We ran r2SCAN+rVV10, averaged at 300 K on SrCaPb in Pnma and found that its mean hole mass is 0.41 mₑ.
We ran r2SCAN+rVV10, averaged at 300 K on CdGaAlTe4 in I-4 and found that its mean hole mass is 0.60 mₑ.
We ran r2SCAN, without spin-orbit coupling, averaged at 300 K on Ca3SbN in R-3m and found that its mean hole mass is 0.30 mₑ.
We ran r2SCAN, averaged at 300 K on Ag2SrSnS4 in I222 and found that its mean hole mass is 0.457 mₑ.
We ran r2SCAN+D4, averaged at 300 K on CuBr-IV and found that its mean hole mass is 1.61 mₑ. When CuBr (F-43m) is measured, the hole mass is 1.4 m_e (from emission band temperature shift, exciton-electron collision emission).
When rutile GeO2 is calculated with r2SCAN, averaged at 300 K, the mean hole mass is 1.388 mₑ.
When ScTeBr in P21/m is calculated with r2SCAN+D4, averaged at 300 K, the mean hole mass is 0.56 mₑ.
When Bi2S2ICl in Pmm2 is calculated with a calculation of effective masses (r2SCAN on HSE06+D3's structure, without spin-orbit coupling), the mean hole mass is 0.69 mₑ, the density-of-states mass of the electrons is 0.79 mₑ, the electron mass in the lightest direction is 0.10 mₑ, the electron mass in the heaviest direction is 1.51 mₑ, the electrons' distance to the next band at their edge is 0.04 eV and the density-of-states mass of the holes is 1.27 mₑ.
We ran r2SCAN, averaged at 300 K on GeSb2Te4 in R3m and found that its mean hole mass is 0.17 mₑ.
We ran r2SCAN, averaged at 300 K on AgNO3·H2O in C2 and found that its mean hole mass is 3.90 mₑ.
We ran r2SCAN, averaged at 300 K on La2GeI2 in R-3m and found that its mean hole mass is 1.21 mₑ.
When AcCrO3 in Pm-3m is calculated with r2SCAN+rVV10, averaged at 300 K, the mean hole mass is 3.50 mₑ.
When Li3FeN2 in Ibam is calculated with r2SCAN, averaged at 300 K, the mean hole mass is 3.94 mₑ.
We ran r2SCAN+rVV10, averaged at 300 K on SbTeI in C2/m and found that its mean hole mass is 0.81 mₑ.
We ran r2SCAN, averaged at 300 K on Sr2GeO4 in Fddd and found that its mean hole mass is 3.01 mₑ.
We ran r2SCAN+rVV10, averaged at 300 K on BaAgP in P63/mmc and found that its mean hole mass is 0.218 mₑ.
We ran r2SCAN, averaged at 300 K on SnI2 in P-3m1 and found that its mean hole mass is 0.79 mₑ.
We ran r2SCAN+rVV10, averaged at 300 K on CaLu2Te4 in P2/m and found that its mean hole mass is 0.46 mₑ.
When Ruddlesden-Popper Ba2PbO4 in I4/mmm is calculated with r2SCAN+rVV10, averaged at 300 K, the mean hole mass is 1.97 mₑ.
We ran a calculation of effective masses (r2SCAN on HSE06+D3's structure, without spin-orbit coupling) on CuI in C2/m and found that its mean hole mass is 0.72 mₑ, its density-of-states mass of the electrons is 0.25 mₑ, its electron mass in the lightest direction is 0.23 mₑ, its electron mass in the heaviest direction is 0.29 mₑ, its electrons' distance to the next band at their edge is 0.59 eV and its density-of-states mass of the holes is 1.08 mₑ. Experimentally, CuI (F-43m) has an electron mass of 0.33 m_e (weighted average over directions). Experimentally, CuI (γ, F-43m) has a hole mass of 1.4 m_e.
When kesterite Ag2ZnGeS4 is calculated with r2SCAN, averaged at 300 K, the mean hole mass is 1.11 mₑ.
When Mn3SnTe4 in R-3m is calculated with r2SCAN+rVV10, averaged at 300 K, the mean hole mass is 0.37 mₑ.
When LuCuS2 in P3m1 is calculated with r2SCAN, averaged at 300 K, the mean hole mass is 0.72 mₑ.
We ran r2SCAN, averaged at 300 K on Sr2YPaO6 in Fm-3m and found that its mean hole mass is 1.01 mₑ.